MACE-MPA-0 (machine-learned potential) predicts that Na2YAgI5Br [P1] has a ΔHf of -1.33 eV/atom.